| Compound | Space group | Case | Theory | Remark | Result |
|---|---|---|---|---|---|
| bare W(100) | - | one impact of a neutral 8 eV He atom, incident along the normal, on a line that passes 0.93 Å from W at the top and 1.44 Å from W 1.5 Å below the top, slab at 0 K, at the moment of the greatest force on the projectile | r2SCAN molecular dynamics | one trajectory, not a mean | force on the projectile 20.5 eV/Å; distance from the projectile to the nearest W atom 1.35 Å; depth of the projectile (below the host's highest atom, negative above it) -0.84 Å; kinetic energy of the projectile 3.13 eV |
| hydroxylated monoclinic HfO2(-111), with 2.3 terminal OH and 2.3 bridging OH per nm² | - | C atom (in C5H7O2; bonded to H and 2 C) of reacted acetylacetone (enol) (split into C5H7O2 (on Hf) and H (on O)), coverage 0.76 per nm² | r2SCAN ΔSCF on r2SCAN+rVV10 geometries | its lab check passed, but had no case like this; other products may be lower | core-level C 1s binding energy (from the vacuum level of the adsorbate-free surface, calibrated to one measured line) 289.52 eV |
| freestanding (001)-oriented antipolar Pbca Hf0.5Zr0.5O2 thin film with a thickness of 2 cation layers | - | indices based on a 10.0 × 5.2 × 5.1 Å unit cell, layered Hf/Zr ordering, bare surfaces | r2SCAN+rVV10 | this method missed its lab check; the film left that phase as it relaxed, and what it became depends on the search | change from the bulk in the spacing between cation layers 1 and 2 (counted from the face with the higher vacuum level) 3.4 % |
| gallium mononitride (GaN) | - | N_i-O_N pair, ground-state structure at each charge state q | r²SCAN | not checked against measurements | relaxation volume (charge 0) 10.5 Å³; slope of the formation energy with tensile biaxial strain in the (001) plane (charge 0) -101 meV/%; slope of the formation energy with tensile strain under uniaxial stress along [100] (charge 0, minimum over orientations) -52 meV/%; slope of the formation energy with tensile strain under uniaxial stress along [100] (charge 0, maximum over orientations) 2 meV/% |
| β-trisilicon tetranitride | P63/m, hexagonal | Si_i center, charge +3, spin 1/2, about Cs symmetry, nucleus: N with 3 Si at 1.76 to 1.80 Å, 2.29 Å from the atom with the most spin | r2SCAN on HSE06 geometries | in a test radical the isotropic part was over 25% off the all-electron value | isotropic ¹⁴N hyperfine coupling a 23.1 MHz; axial ¹⁴N hyperfine coupling b (A∥ = a + 2b) 6.85 MHz |
| bare Ir(111) | - | N atom (in C6H18N3Si; bonded to 2 C and Si, and to Ir of the surface; one of 2 alike) of reacted SiH(NMe2)3 (split into C6H18N3Si (on Ir) and H (on Ir)), coverage 0.98 per nm² | r2SCAN ΔSCF on r2SCAN+rVV10 geometries | its lab check passed, but had no case like this; other products may be lower | core-level N 1s binding energy (from the Fermi level, calibrated to one measured line) 399.11 eV |
| the reaction ring-C6* → chain-C6* on Al/Sc-terminated Al3Sc(111) | - | chain-C6: a chain of bare carbon atoms, ring-C6: a ring of bare carbon atoms | r2SCAN+rVV10//rev-vdW-DF2 | not checked against measurements | reaction energy (each species adsorbed separately) 0.68 eV |
| low quartz (silicon(IV) oxide) | - | H_i-As_Si pair, spin state with total moment 1 μB for defect charge +1 and 0 μB for defect charge 0, metastable form of the defect at charge 0 | r²SCAN | one charge is never the lowest (negative U); such energies were too low in their lab check | vertical emission energy if radiative (electron capture at charge +1) 3.55 eV; vertical photoionization energy (electron release from charge 0) 6.58 eV; vertical photoionization energy (hole release from charge +1) 3.06 eV |